First-principles data

Calculations on a (110) slab of MgCuP (#216) (film thickness 4.1 Å) with DFT-HSE06 yield a conduction band minimum below the vacuum level of 2.75 eV.
Calculations on a neutral Fe vacancy (site 3 of 3) in Sr4Fe3IrSi4 (P-4m2) (24-atom cell, from the pure elements) with DFT-r2SCAN yield a formation energy of 0.57 eV.
With r²SCAN+SOC, we obtain for the Zr_i^× defect in Hf3ZrIn3 (#176) (calculated in a cell of 28 atoms) a density of states N(E) averaged over approximately EF ± 0.4 eV of 0.679 states/eV per atom.
Calculations on the V_O^× defect (next to 2 Cr and 2 Fe) in MgCr3Fe2O8 (#160) (supercell size: 28 atoms, reference: pure elements) with DFT-r2SCAN (remark: doubtful: the reference from which the result counts may be unsound) yield a formation energy of 5.03 eV.